Crystal  Space group  System  Functional  Remark  Result
a-InGaZnO (In:Ga:Zn = 2:1:1)  -  O atom (bonded to 2 In and 1 Ga; 3.73 Å from the defect) at interstitial H (charge -1; as a hydroxyl; nearest metals Ga at 2.2 Å, Zn at 2.3 Å, In at 2.4 Å, In at 3.0 Å and In at 3.0 Å)  LAK on r2SCAN geometries  such values missed their lab check; a learned potential made the glass; it may ionize in a larger cell; metals trap two of the electrons, and in HSE06 such forms are almost never as stable as charge +1  C_Q(¹⁷O) 3.40 MHz
a-InGaZnO (In:Ga:Zn = 1:2:1)  -  Ga atom (neighbours O at 1.84, 1.85, 1.87 and 1.90 Å; nearest metal Ga at 2.80 Å; 1.93 Å from the defect) at an O vacancy (charge +2; the missing O was bonded to 2 Ga and 1 Zn; nearest metals Ga at 1.9 Å, Zn at 2.3 Å, Ga at 2.6 Å, Zn at 3.2 Å and Zn at 3.2 Å)  HSE06 ΔSCF on r2SCAN geometries  not checked against measurements; a learned potential made the glass; without the cell's charged background, about 0.2 eV higher per unit of positive charge  Ga 2p core-level shift (CLS) from the mean Ga binding energy in the pristine film 0.89 eV
a-InGaZnO (In:Ga:Zn = 5:1:3)  -  O atom (bonded to 1 Ga and 3 Zn; 2.64 Å from the defect) at an O vacancy holding one H (charge +1; as H on metal; the missing O was bonded to 2 In and 2 Zn; nearest metals Zn at 1.9 Å, Zn at 2.0 Å, In at 2.2 Å, In at 2.4 Å and Ga at 3.3 Å)  HSE06 on r2SCAN geometries  such values missed their lab check; a learned potential made the glass  C_Q(¹⁷O) 3.32 MHz
Ge4Se3S  P-1  Mo on Ge's site, an ordered alloy, on the 2i site with 1 S + 2 Se neighbours at a mean 2.53 Å  DD-RSH-CAM  -  shortest Mo–S bond length, q = +1 2.43 Å; displacement of Mo from the lattice site in charge state +1 0.74 Å; shortest Mo–S bond length, q = 0 2.46 Å; displacement of Mo from the lattice site in charge state 0 0.82 Å; shortest Mo–S bond length, q = -1 2.47 Å; displacement of Mo from the lattice site in charge state -1 0.88 Å
amorphous Y2O3  -  reaction Y-O + HBr → Y-Br + H-O of one molecule with one Y-O bond, at one 2.28 Å bond picked for a low transition state and for a low product, with the attacked Y bonded to 5 O, and the leaving O to 4 Y at angles of 92°, 92° and 132° to the bond  PBE0-D3(BJ) on r2SCAN+rVV10 geometries  a learned potential made the glass; the molecule falls apart with no barrier; the attacked bond doesn't fully break  computed Γ-point electronic gap of the cell in the reaction's final state 5.86 eV
m-hafnium oxide  -  Sc on the Hf site complexed with F on the O site, charge -1, spin 1/2, on the O site with 3 Hf at a mean 2.08 Å, about C1 symmetry, nucleus: Sc with 6 O at 2.05 to 2.31 Å and 1 F at 2.19 Å, part of the defect, 4.21 Å from the atom with the most spin  r2SCAN on HSE06 geometries  not checked against measurements  e²qQ/h of ⁴⁵Sc -19.0 MHz
CaF$_{2}$(111) surface  -  reaction Ca(py)* + 2 F* → Ca vacancy + CaF2(py)(g) (py = pyridine) at a top Ca atom (originally bonded to 7 F), surface unit cell of 1.52 nm²  r2SCAN+rVV10  not checked against measurements  energy change on desorption of the etch product 6.15 eV
HfCp2Cl2 adsorbed on Si-terminated HfSi(210) (axes b < c < a)  -  -  detailed balance with unit sticking on optB88-vdW//rev-vdW-DF2  the same calculation in rev-vdW-DF2 missed its lab check on binding energies  log10(k$_{d}$/s⁻¹) for desorption at 200 °C -3.2; log10(k$_{d}$/s⁻¹) for desorption at 300 °C 0.4; log10(k$_{d}$/s⁻¹) for desorption at 400 °C 3.0